DFT results

near-interfacial V_O defect (neighbor substitution: 2 Hf → 2 Al) in the all-amorphous HfO$_2$/In$_2$O$_3$ heterostructure, 2.0 Å into the amorphous HfO2 from interface 1 by r2SCAN (remark: one site in one model; a metastable level in HSE06; the defect moves or rebonds away from this site; includes a wider rearrangement of the stack; involves a charge at which the stack's own anions bond to each other; the same calculation in HSE06 missed its lab check) -> thermodynamic transition level ε(+2/+1) relative to the valence band maximum of amorphous In$_2$O$_3$ 0.84 eV